First-principles data

| Formula | Space group | System | Method | Remark | Result |
|---|---|---|---|---|---|
| an isolated pair of neutral Sc and Tl atoms | - | lowest electronic state found, relative to the separate atoms | scalar-relativistic Hartree-Fock | not checked against measurements | interatomic potential at 0.7 Å 752.6 eV; interatomic potential at 0.8 Å 453.1 eV; interatomic potential at 0.9 Å 285.6 eV |
| InGaZnO$_4$ in a low-density amorphous state at 5.53 g/cm³ | - | Ga atom (bonded to 4 O at 1.80 to 1.86 Å), quenched structure 1, no defects | r2SCAN with semicore states | such values missed their lab check; a learned potential made the glass | C_Q(⁷¹Ga) -18.3 MHz |
| 3-atom Co cluster on CH$_3$-covered Si(111) with full coverage of one CH$_3$ on each top-layer Si atom | - | unreacted adsorbed state | DFT (PBEsol) | the same calculation in r2SCAN+rVV10 missed its lab check; may include a change of the surface itself; an atom lies within the surface; the flat form isn't level | energy of the heaped or upright form less the flat-lying form 2.28 eV |
| α-cristobalite SiO$_2$(101) with a surface fluorine density of 4.9 nm⁻² | - | etch step (*O)2SiF2 + HF(g) + NH3(g) → (*O)SiF3 + *OH + NH3(g) (HF breaking the Si-O back bond, with NH3 as the proton's relay; once the site has reacted with 1 HF), 1.63 nm² surface cell | r2SCAN+rVV10 | the saddle covers only a later part of the step; charges from the smooth valence density | Bader charge on the reacting Si in the TS 3.28 e; Bader charge on the reacting O in the TS -1.50 e; Bader charge on the reacting F in the TS -0.84 e; Bader charge on the reacting N in the TS -1.26 e |
| F in place of one Mo atom 4.6 Å below the Si-terminated hexagonal MoSi2(10-11) surface | - | F relaxes off the site | rev-vdW-DF2 | this method missed its lab check on pure metals | substitution energy of F for Mo (F referenced to gas-phase HF minus ½ H$_2$, Mo to solid Mo) 3.54 eV |
| O_i near the a-Al$_2$O$_3$/a-InGaZn$_4$O$_7$ interface | - | 5.4 Å inside a-Al$_2$O$_3$ from interface 2, coordinated by 1 O (q = +2) or 4 Al (q = -2) | HISS | one site in one model; the defect moves or rebonds away from this site; the same calculation in HSE06 missed its lab check | effective correlation energy U_eff at charge state +1 -0.20 eV |
| Cl-covered Mo(110) (5.4 Cl atoms per nm² on the terrace) | - | etch step *MoCl3 + *Cl → MoCl4(g) (the Mo is an adatom, and takes Cl from the terrace), 1.12 nm² surface cell | rev-vdW-DF2//r2SCAN+rVV10 | not checked against measurements; a structure isn't fully relaxed; its electronic state is in doubt; the open-shell product is less sure | desorption energy of the volatile product 4.95 eV |
| aqueous conversion of [Ti(C6H4O2)2(H2O)2] (distorted octahedral, singlet, ligand bound by 4 phenolic O) to [Ti(C6H4O2)(C6H5O2)(OH)(H2O)2] (octahedral, singlet, ligand bound by 3 phenolic O, protonated at phenolic O) | - | balanced by liquid water; ligand, in any protonation state: catecholate | ωB97M-V/SMD//B3LYP-D4 with no outer waters | not checked against measurements | standard Gibbs energy difference (products − reactants) at 25 °C 9.6 kJ mol⁻¹ |
| gas-phase dissociation Rh(Me-amd)(cod)⁺ → Rh(Me-amd)⁺ + cod | - | Me-amd: N,N'-dimethylacetamidinato, cod: 1,5-cyclooctadiene | ωB97M-V//ωB97X-D3(BJ) | not checked against measurements | ΔE$_{diss}$(0 K) 3.42 eV |
| unbroken, regular Si-O bond in the vicinity of the a-SiO$_2$-on-a-InGaZnO$_4$ interface (model no. 2) | - | 0.8 Å into the amorphous SiO2 from interface 2, total charge 0, reaction: Si-O + H2O → Si-OH + H-O | RPBE | one path at one site in one model; an end point may not be fully relaxed; more than one step, with one saddle converged; no saddle lies above both ends; not checked against measurements | relative energy of the transition state (zero: separated neutral site and H$_2$O gas molecule) 1.45 eV |
| PCl$_3$ adsorbed on the clean W(110) surface | - | coverage 0.88 per nm², reacted: split into P (on W) and 3 × Cl (on W), 3 P-Cl bonds opened | r2SCAN+rVV10 | this method missed its lab check; other products may be lower | reactive adsorption energy E$_{ads}$ vs. gas-phase adsorbate (more negative = stronger binding) -9.00 eV |
| KCu$_4$Sb$_2$ | R$\bar{3}$m | r2SCAN-optimized geometry | r2SCAN + Boltzmann transport with a constant mean free path | not checked against measurements | transverse orbital magnetoresistance ratio averaged over three axes for field times mean free path of 100 T nm 1.5 %; transverse orbital magnetoresistance ratio averaged over three axes for field times mean free path of 1000 T nm 49 %; longitudinal orbital MR (three-axis average, field × mean free path = 100 T nm) 1.2 %; longitudinal orbital MR (three-axis average, field × mean free path = 1000 T nm) 13 % |
| β-zirconium monosilicide | Cmcm | - | RPBE//rev-vdW-DF2 | not checked against measurements | formation free energy at 200 °C including harmonic vibrational contributions -0.892 eV atom⁻¹; formation free energy at 300 °C including harmonic vibrational contributions -0.886 eV atom⁻¹; formation free energy at 400 °C including harmonic vibrational contributions -0.881 eV atom⁻¹ |
| H interstitial in a stack of amorphous ZrO$_2$ between two TiN(001) electrodes | - | 1.8 angstrom from the electrode's outer atomic plane at interface no. 1, 8.6×10¹³ per square centimetre | DFT (PBEsol) | one site in one model; the oxide holds a little charge at the Fermi level; only its sign was checked against measurements | ΔΦ$_B$,n (> 0 when the effective work function increases) -0.06 eV |
| O vacancy near the amorphous Al$_2$O$_3$/amorphous InGa$_3$Zn$_2$O$_8$ interface | - | 1.2 Å into the amorphous Al2O3 from interface 1, total charge +1, reaction: H in the O vacancy → the vacancy + H on a nearby anion | HSE06 hybrid DFT | one path at one site in one model; not checked against measurements | forward barrier height 1.36 eV; activation energy of the reverse reaction 1.16 eV; reaction energy 0.21 eV |
| AbBcA BaCcB-stacked α-In$_2$Se$_3$ bilayer with the fourfold-coordinated sides facing outward | - | vertical pressure P$_z$ = 4 GPa, site labels in bottom-up order, uppercase anions | HSE06 on r2SCAN+rVV10 geometries | not checked against measurements; a layer's own planes slip at some shifts, so it may keep its form only by symmetry | difference in mean electrostatic potential at the atomic sites (upper layer minus lower) 37.0 mV |
| zinc-blende GeSi | F-43m | Ru on Si's site, ordered model, neutral, 1e20 defects/cm³, 300 K, relaxation-time approximation | r2SCAN + T-matrix and Boltzmann transport | this method missed its lab check; the real, disordered material conducts heat much less well | frequency at which the cumulative κ$_L$ reaches 50% of its total 1.6 THz; MFP below which phonons contribute 50% of the lattice thermal conductivity 660 nm |
| charge-compensated Dy-doped tetragonal ZrO$_2$ (P42/nmc) with Dy on 12.5% of cation sites and vacancies on 3.12% of O sites | - | stress-free, Zr$_{28}$Dy$_4$O$_{62}$ SQS supercell, one configuration | DFT-LDA | not checked against measurements | average high-frequency dielectric constant ε$_∞$ 5.43 |
| MoOCl$_4$ on clean NiAl(110) | - | non-dissociative adsorption, θ = 1.08 nm⁻² | vdW-DF2 | the same calculation in r2SCAN+rVV10 missed its lab check; at best metastable, as a reacted form is lower in r2SCAN+rVV10 | electronic adsorption energy ΔE$_{ads}$, exothermic negative -2.39 eV |
| Cl substituting for Sc at the coincidence interface of Al3Sc(111) with N-terminated WC-type TaN(0001) | - | substituting on the most compressed Sc site, one solute atom per 0.87 nm², matched at 1:4 surface cells, rotated by 0°, TaN strained by -1.6% and -1.6% | r2SCAN meta-GGA | not checked against measurements; an idealized interface, with no sites tried inside the TaN; the solute relaxes over 1 Å off that site | bulk-to-segregation-site energy difference for the solute, substitutional in bulk Al$_3$Sc as reference (negative = exothermic segregation) -0.14 eV |
| hydroxylated α-Al$_2$O$_3$(0001) surface with 15.3 bridging OH groups per nm² | - | band of the umbrella of CH3 bonded to O (3 modes per cell) at the reacting site after the step O-H* + Hf(OMe)4 → O-Hf(OMe)3* + MeOH, cell area 1.4 nm² | DFT (PBEsol) | not checked against measurements; the product may have lower forms; rough, from few k-points | IR intensity per cell summed over both in-plane directions 11 km/mol |
| rock salt magnesium monoxide | - | $\mathrm{Fe_{Mg}}$, energetically preferred configuration in each charge state | r2SCAN meta-GGA | not checked against measurements | acceptor ionization energy (0/−) 5.06 eV; linear pressure coefficient of ε(0/-1) − E$_{VBM}$ 18 meV/GPa; pressure coefficient of E$_C$ − ε(0/-1) 43 meV/GPa |
| N(CH3)2 adsorbed on Ni-terminated δ-Ni2Si(100) (axes b < a < c) | - | - | rev-vdW-DF2 | - | d(N_ads–Si_surf), shortest 1.84 angstrom; d(N_ads–Ni_surf), shortest 2.04 angstrom; C–H bond distance in the adsorbate 1.10 angstrom; largest C-N bond length inside the adsorbate 1.48 angstrom |
| conversion of [Sb(OH)$_3$] to [Sb(H$_3$SiO$_4$)(OH)$_2$(H$_2$O)] by uptake of one H$_4$SiO$_4$ molecule in water | - | ligand, in any protonation state: silicate | PBE0-D3(BJ)/SMD//B3LYP-D4 with no outer waters | not checked against measurements, and ωB97M-V/SMD's mean absolute error on binding constants is 8.1 log units | log10(K$_{eq}$) at T = 25 °C -1.5 |